Calculated properties

We ran DFT-r2SCAN on Ta hopping between interstitial positions in Nb2N (P-31m) and found that its q_Bader(Ta) at the transition state is 0.26 e, its transition-state tantalum magnetic moment is 0 Bohr magnetons, its transition-state relaxation volume is 21.5 Å³, its nearest tantalum-nitrogen distance at the transition state is 2.09 angstrom and its nearest tantalum-niobium distance at the transition state is 2.34 angstrom.
When a Co atom occupying a Ga lattice site (Co(Ga)) in GaSb-I (q = -1, 3 unpaired spins) is calculated with DFT-PBEsol, the radial distance R of the 4 nearest Sb atoms from Co is 2.48 angstrom.
We ran DFT-r2SCAN on Cu in place of Si at the coincident-lattice interface between the Si-terminated (111) face of NiSi2 and the Ti-terminated (111) face of TiN (most compressed Si site, solute density 1/0.88 nm⁻², coincidence cell 7:12, twist 10.9°, ε(TiN) = -2.8%, -2.8%) (remark: not checked against measurements; an idealized interface, with no sites tried inside the TiN) and found that its energy of the segregated solute minus that of the solute on a substitutional site in bulk NiSi2 is 0.57 eV.
We ran DFT (LDA) on an S/S-interfaced GaSe-type Ga2SSe bilayer, atomic planes Se-Ga-Ga-S-S-Ga-Ga-Se from the bottom, sliding AbbA BccB to AbbA CaaC (stacking sequence read from the bottom up, capital letters denote anions) (remark: not checked against measurements; the LDA lacks long-range dispersion) and found that its interlayer binding energy Eb is 8.70 meV/Å^2.